DFT results

HSE06 + one-dimensional multiphonon theory gives a Se-for-O substitution in baddeleyite-type HfO2 (on the O site with 3 Hf neighbours at a mean 2.08 Å, net spin 0 μB at charge +2 and 1 μB at charge +1) (remark: it has rearranged away from the named sites; one charge is never the lowest (negative U); the host also self-traps holes; depends on where the coupling is taken; such values missed their lab check badly, and real capture can be far faster) a direct multiphonon hole capture cross-section at 300 K, charge state +1 of 2e-18 cm², a direct multiphonon hole capture cross-section at 150 K, charge state +1 of 1.3e-19 cm², a direct multiphonon hole capture cross-section at 450 K, charge state +1 of 8e-18 cm², a nonradiative hole capture coefficient at 300 K, direct multiphonon emission, for a centre initially in charge state +1 of 1.3e-11 cm³/s and a thermal activation energy of σ_p near 300 K, hole capture by the defect in charge state +1 of 0.10 eV.